Bi1 Fe2 Ga1 Pr1 (I4mm) was studied in DFT-LDA (remark: 4f moments left out), where its DOS within ~0.2 eV of EF equals 1.112 states/eV per atom, its spin polarisation of the electronic states near the Fermi level equals -46.46 % and its max. atomic spin moment ms equals 0.781 μ_B.
Within rSCAN, Bi1 In2 Ni6 Sb1 (Pmm2) is found to have a DOS within ~0.2 eV of EF of 0.551 states/eV per atom.
Within DFT (PBEsol), Ti2Al3 (R-3m) is found to have a DOS within ~0.2 eV of EF of 1.025 states/eV per atom, an orientationally averaged unscreened plasma frequency of 4.616 eV, an in-plane Drude plasma frequency of 5.173 eV, a c-axis Drude plasma frequency of 3.225 eV, a ρ0λ averaged over transport directions of 8.746 10⁻¹⁶ Ω m² and a resistivity–mean free path product in the basal plane of 7.278 10⁻¹⁶ Ω m².
Within GFN1-xTB (tight binding), Mo1 Nb1 Se4 (P-6m2) (+0.8% biaxial strain in the (0001) plane) is found to have a DOS within ~0.2 eV of EF of 0.819 states/eV per atom, an energy difference ΔE with respect to the unstrained lattice of 1.158 meV per atom and an average in-plane normal stress (+ tensile, − compressive) of 1.074 GPa.
Within DFT (PBE), Pb1 Se2 Zn1 (I4/mcm) (on the lattice of PbZnTe2) (remark: doubtful) is found to have a DOS within ~0.2 eV of EF of 0.111 states/eV per atom.
antiperovskite MnFe3N (-3% uniaxial strain along [110], other dimensions held) was studied in WC, where its DOS within ~0.2 eV of EF equals 1.200 states/eV per atom, its spin polarisation of the electronic states near the Fermi level equals 64.52 % and its max. atomic spin moment ms equals 3.270 μ_B.
Within DFT (PBE), elemental cerium (Ce) (P63/mmc) is found to have a DOS within ~0.2 eV of EF of 2.603 states/eV per atom and an average Fermi velocity of 2.698 10⁵ m/s.
Within r2SCAN+SOC, Hf2Ag (I4/mmm) is found to have a DOS within ~0.2 eV of EF of 0.361 states/eV per atom and an average Fermi velocity of 4.793 10⁵ m/s.